beta-SiC, interstitial Mn atom (Mn_i), charge state +2, 5 unpaired electrons, free-carrier scattering neglected, defect concentration 1 × 10²⁰ cm⁻³ / HSE06 (partly with r2SCAN force constants) + T-matrix and Boltzmann transport (remark: the same calculation in r2SCAN missed its lab check on dopants that give free carriers; the defect's scattering is probably a little low; leaves out scattering by the defect's spin or reorientation) / mean inverse phonon lifetime at 2 THz from defect-induced force-constant changes alone: 0.077 ns⁻¹ / mean inverse phonon lifetime at 3 THz from defect-induced force-constant changes alone: 0.46 ns⁻¹ / mean inverse phonon lifetime at 4 THz from defect-induced force-constant changes alone: 1.7 ns⁻¹ / mean inverse phonon lifetime at 6 THz from defect-induced force-constant changes alone: 12 ns⁻¹ / mean inverse phonon lifetime at 8 THz from defect-induced force-constant changes alone: 72 ns⁻¹ / mean inverse phonon lifetime at 12 THz from defect-induced force-constant changes alone: 170 ns⁻¹
rhombohedral Ga1 In1 O4 Zn1 in R3m, K atom occupying an In lattice site (K_In), ordered model, q = -2, n_def = 1×10²⁰ cm⁻³, without phonon-carrier scattering / r2SCAN + T-matrix and Boltzmann transport (remark: this method missed its lab check on dopants that give free carriers; the defect's scattering is probably a little low; the real, disordered material conducts heat much less well) / mean inverse phonon lifetime at 0.5 THz from defect-induced force-constant changes alone: 0.026 ns⁻¹ / mean inverse phonon lifetime at 1 THz from defect-induced force-constant changes alone: 0.44 ns⁻¹ / mean inverse phonon lifetime at 1.5 THz from defect-induced force-constant changes alone: 52 ns⁻¹ / mean inverse phonon lifetime at 2 THz from defect-induced force-constant changes alone: 9.1 ns⁻¹ / mean inverse phonon lifetime at 3 THz from defect-induced force-constant changes alone: 64 ns⁻¹ / mean inverse phonon lifetime at 4 THz from defect-induced force-constant changes alone: 81 ns⁻¹